At the r²SCAN level, Be7AuSi (P-3m1) shows a density ρ of 5.47 g/cm^3, an energy above the convex hull of competing phases of 176 meV per atom, a cohesive energy Ec of 3.74 eV per atom and an electronic DOS g(EF) of 0.20 per eV per atom.

According to r²SCAN, ThHfO4 (P2/c) has a density ρ of 9.68 g/cm^3, an energy above the convex hull of competing phases of 48 meV per atom and a cohesive energy Ec of 7.90 eV per atom.

According to r²SCAN+rVV10, Cd4Se3S (Pmn2_1) has a density ρ of 5.42 g/cm^3, an energy above the convex hull of competing phases of 2 meV per atom and a cohesive energy Ec of 2.80 eV per atom.

Experimentally, Mo2BiNaO8 (I-4) has a density of 5.713 g/cm³ (scheelite-type, single crystal, calculated from X-ray cell). According to r²SCAN+rVV10, Mo2BiNaO8 (I-4) has a density ρ of 5.89 g/cm^3, an energy above the convex hull of competing phases of -39 meV per atom and a cohesive energy Ec of 5.29 eV per atom.

According to r²SCAN, MgCa2Li2SiN4 (P2_1/m) has a density ρ of 2.94 g/cm^3, an energy above the convex hull of competing phases of 35 meV per atom and a cohesive energy Ec of 4.36 eV per atom.

According to r²SCAN+U, hollandite Ti6BaO12 (I4/m) has a density ρ of 4.44 g/cm^3 and an energy above the convex hull of competing phases of 0 meV per atom.

According to r²SCAN, ScInB2O6 (R-3) has a density ρ of 4.49 g/cm^3, an energy above the convex hull of competing phases of -3 meV per atom and a cohesive energy Ec of 6.37 eV per atom.

At the r²SCAN level, Al2AuAgO4 (P-6m2) shows a density ρ of 7.93 g/cm^3, an energy above the convex hull of competing phases of 11 meV per atom and a cohesive energy Ec of 5.24 eV per atom.

At the r²SCAN level, CoTc3Ge4 (R3) shows a density ρ of 9.49 g/cm^3, an energy above the convex hull of competing phases of 57 meV per atom, a cohesive energy Ec of 4.99 eV per atom and an electronic DOS g(EF) of 0.54 per eV per atom.

At the r²SCAN+rVV10 level, TaCu2RbTe4 (Ama2) shows a density ρ of 6.08 g/cm^3, an energy above the convex hull of competing phases of -5 meV per atom and a cohesive energy Ec of 3.96 eV per atom.

At the r²SCAN level, In4Se5S (Imm2) shows a density ρ of 5.54 g/cm^3, an energy above the convex hull of competing phases of 19 meV per atom and a cohesive energy Ec of 3.20 eV per atom.

According to r²SCAN+U+rVV10, Mo2NiO7 (P2/c) has a density ρ of 5.45 g/cm^3.

At the r²SCAN level, ZnNd2O4 (P4_2/ncm) shows a density ρ of 7.32 g/cm^3.

At the r²SCAN level, SnNi2CuTe2 (P6_3/mmc) shows a density ρ of 8.20 g/cm^3, a cohesive energy Ec of 3.61 eV per atom and an electronic DOS g(EF) of 0.395 per eV per atom.

According to r²SCAN, Mn8Ir9Au5Al4 (P4/mmm) has a density ρ of 14.28 g/cm^3, an energy above the convex hull of competing phases of 37 meV per atom, a cohesive energy Ec of 5.24 eV per atom and an electronic DOS g(EF) of 0.38 per eV per atom.

According to r²SCAN, K3NdV2O8 (P21/m) has a density ρ of 3.69 g/cm^3 and an energy above the convex hull of competing phases of -37 meV per atom.